DFT results

rev-vdW-DF2 gives the band of the C-C stretch of CH bonded to two C and Ru (the lower in wavenumber of 2 such; 2 modes per cell) at the reacting site after the step RuCp2 → C10H9Ru* + H* (RuCp2 dissociates at a C-H bond of a ring) on (2×2)-O/Ir(111), 0.25 ML in fcc hollow sites (cell area 1.0 nm²) (remark: the product may have lower forms) a mean bond length ⟨r⟩ of the stretching bonds of 1.435 Å. DFT-r2SCAN predicts that a Cr_Zn center in zincite (ZnO) (ground-state configuration in each charge state) (remark: not checked against measurements) has a lowest principal value of the defect elastic dipole, q = +1, Fermi energy at the valence-band maximum (expansion positive) of -0.3 eV, an intermediate principal component of the defect elastic dipole in charge state +1, Fermi energy at the valence-band maximum, positive for a defect that expands the host of 1.7 eV and a maximum eigenvalue of the elastic dipole tensor P_ij for q = +1 and E_F = E_VBM (positive = expansive) of 5.4 eV. ωB97M-V//ωB97X-D3(BJ) predicts that the gas-phase dissociation Sb(NMe2)⁺ → Sb + NMe2⁺ (rearranged) (remark: not checked against measurements) has an energy of dissociation at 0 K of 0.79 eV. DFT-HSE06 gives an O vacancy near the interface of amorphous HfO2 on amorphous Al2O3 (4.1 Å into the amorphous HfO2 from interface 1, at a site bonded to 3 Hf) (remark: one site in one model) a total spin magnetic moment (q = +1) of 1 μB, a closest Hf–Hf distance across the vacancy at charge +1 of 3.80 Å and a largest atomic Hirshfeld spin population, on Hf, charge state +1 of 0.27 μB. HSE06 on r²SCAN geometries gives an O atom (bonded to 3 Ga; 2.18 Å from the defect) at interstitial H (charge -1; as a hydroxyl; nearest metals Ga at 2.4 Å, Zn at 2.4 Å, In at 2.7 Å, Ga at 3.0 Å and Ga at 3.0 Å) in amorphous In-Ga-Zn oxide (In:Ga:Zn = 1:3:2) (remark: such values missed their lab check; a learned potential made the glass; metals trap two of the electrons, and in HSE06 such forms are almost never as stable as charge +1) a ¹⁷O QCC (C_Q) of 5.23 MHz. DFT-r2SCAN gives an O vacancy near the interface of a SiO2 layer on the polar faces of Al0.25Ga0.75N (1.1 Å into the amorphous SiO2 from interface 2, the N face, (000-1), of Al0.25Ga0.75N against SiO2, total charge 0, reaction: Si-Si + H2 → Si-H + H-Si) (remark: one path at one site in one model; only H's modes are counted; not checked against measurements) a vibrational zero-point term in the forward activation barrier for ¹H of 0.047 eV, a ΔE_ZPE‡ (forward, D) of 0.033 eV, a zero-point vibrational energy correction to the reverse activation barrier, ordinary hydrogen (¹H) of -0.116 eV, a change in reverse barrier height due to zero-point energy, D case of -0.082 eV, a change in reaction energy due to zero-point energy, for hydrogen of 0.162 eV and a zero-point vibrational energy (ZPVE) correction to the energy of reaction, deuterium case of 0.115 eV. HSE06 ΔSCF on r²SCAN+rVV10 geometries gives an O atom (in C5H3F6O2; bonded to C, and to Si of the surface; accepting an H bond from O) of reacted hexafluoroacetylacetone (enol) (turned into C5H3F6O2 (with H from the slab, on Si)) on Si(110) surface with each outermost Si atom capped by one H atom (surface concentration Γ = 0.80 nm⁻²) (remark: its lab check passed, but had no case like this; other products may be lower) a BE(O 1s) relative to E_vac of the surface prior to adsorption (single-line experimental calibration) of 536.86 eV. PW6B95-D3(BJ)//ωB97X-D3(BJ) predicts that the reactant complex of the gas-phase protolysis SiBr3OH + H2O → SiBr2(OH)2 + HBr (singlet) (remark: not checked against measurements) has a relative enthalpy at 298 K (vs. separated reactants) of -30.0 kJ mol⁻¹. DFT-r2SCAN predicts that a Zn atom (bonded to 4 O; 3.12 Å from the defect) at interstitial H (charge +1; as a hydroxyl; nearest metals In at 2.6 Å, In at 2.7 Å, In at 2.8 Å, In at 2.9 Å and Ga at 3.1 Å) in amorphous In-Ga-Zn oxide (In:Ga:Zn = 4:2:3) (remark: such values missed their lab check; a learned potential made the glass) has a nuclear quadrupole coupling constant C_Q of ⁶⁷Zn of 27.5 MHz and an electric field gradient asymmetry parameter of 0.41. DFT-HSE06 predicts that an Os_Al center in corundum (Al2O3) (charge +3, spin 1, about C1 symmetry, nucleus: Al with 6 O at 1.78 to 2.17 Å, 2.92 Å from the atom with the most spin) (remark: the isotropic part lacks core polarization) has an isotropic component of the aluminum-27 hyperfine interaction of 6.08 MHz and an axial part b of the aluminum-27 hyperfine interaction (A∥ = A_iso + 2b) of 1.12 MHz. r²SCAN+rVV10 predicts that the ligand transfer F* + TiCl4 → Cl* + TiFCl3, which hands Cl to a top Hf atom (originally bonded to 5 F and 3 O; already with 2 Cl in place of as many F; already 2.8 Å from its original site) on fluorinated monoclinic HfO2(-111), with 18.3 F per nm² (1.31 nm² cell) (remark: not checked against measurements; the starting surface has a lower form; the surface is metastable, as it has a lower form) has a most strongly bound state energy found, relative to the isolated reactants of -1.55 eV and a reaction energy from the deepest bound state found to the separated products of 1.79 eV. DFT-HSE06 gives an In vacancy near the interface of pseudomorphic In0.5Ga0.5As on InP(001) (8.1 Å into the In0.5Ga0.5As from interface 1, at a site bonded to 4 As) (remark: one site in one model; the defect moves or rebonds away from this site) a total spin magnetic moment (q = +1) of 0.00 μB and a closest As–As distance across the vacancy at charge +1 of 2.47 Å. PBEsol on r²SCAN geometries predicts that vacancy-mediated migration of Sn in IrAl in Pm-3m (starting from an Sn_Ir–V_Ir pair, whose minimum-energy arrangement puts Sn on the Al sublattice) (remark: not checked against measurements; a lower resting form in this method isn't counted; activation energies built on it missed their lab check) has a 3D migration barrier of 4.12 eV and a peak energy of the highest impurity–vacancy exchange step, measured from the most strongly bound impurity–vacancy pair of 4.12 eV. DFT-r2SCAN gives Ia-3 In2O3 with 4.8×10²⁰ Zr atoms/cm³ occupying 1.56% of the In positions (neutral dopant in a periodic supercell, site coordinated by 6 O, undoped r2SCAN lattice parameters, site symmetry 2, without SOC) (remark: the same calculation in HSE06 missed its lab check; another form is close in energy, and other methods may prefer it) a calculated change in E_g with doping (host-like valence edge to host-like conduction edge) of 0.046 eV. HSE06 ΔSCF on r²SCAN+rVV10 geometries predicts that a surface Zr atom (bonded to 6 O, and to N of the adsorbate; 1.5 Å below the adsorbate-free surface's top heavy atom; one of 2 alike) beside intact adsorbed HfCp(NMe2)3 on hydroxylated m-ZrO2(-111) slab with 4.5 bridge-bonded OH per nm² of surface (surface concentration Γ = 0.75 nm⁻²) (remark: its lab check passed, but had no case like this; partly dissociated, with a bond stretched by over 18%; its calibration, in a metal, may not carry over; at best metastable, as a reacted form is lower; a bond of the surface opens; less sure, as electrons probably drifted into a level that the hole pulls down; less sure for a transition metal in a compound) has a BE(Zr 3d5/2) relative to E_vac of the surface prior to adsorption (single-line experimental calibration) of 186.12 eV. r²SCAN+rVV10//rev-vdW-DF2 gives the breakdown of surface-bound CH3 to adsorbed CH2 and one H adatom on rhodium (211) precovered with 7.5 × 10¹⁴ CH3/cm² (surface cell area 1.07 nm²) (remark: the same calculation in rev-vdW-DF2 missed its lab check on clean surfaces' barriers; an adsorbed state may be short-lived; the layer rearranges into a higher form than its reference, and a lower one may exist; the slab's lower magnetic state isn't used) a reverse barrier referenced to the products adsorbed separately of 0.59 eV.